First-principles data

With GFN1-xTB (tight binding), we obtain for WMoS3Se (Cm) (-3% biaxial strain in the (100) plane) (remark: doubtful: it relaxed to a cell whose proportions differ from the given one's by over 8%) a mean electron effective mass of 0.86 electron masses.
With r2SCAN+D3(BJ), we obtain for S8TaW3 (Pmm2) (at 4 GPa) a volume of 17 Å³ per atom.
With r2SCAN+D3(BJ), we obtain for Hf2S5SeZr (P3m1) (-0.75% biaxial strain in the (0001) plane) a volume of 23 Å³ per atom.
Calculations on NiRu2 (P63/mmc) with r²SCAN yield a density of states within about 0.2 eV of the Fermi level of 1.057 states/eV per atom.
With PBEsol, we obtain for O7Pb3Sn2 (Cmcm) a formation energy of -1.4 eV per atom.
Calculations on Cu3Mg3Sb4 (P-43m) with PET-OMAD-S (machine-learned potential) yield a formation energy of 0.0 eV per atom.
Calculations on ZrGe3O8 (P2/m) with LDA yield a density of 6.034 g/cm³, a mean distance to the nearest neighbour of 1.900 Å, a lattice constant a of 4.491 Å, a lattice constant b of 2.961 Å, a lattice constant c of 9.048 Å and a β of the conventional cell of 90.30 °.
With r2SCAN+D3(BJ)-ATM, we obtain for CNNbZr (P4mm) (P4mm order with 17% unlike pairs) a volume of 12 Å³ per atom.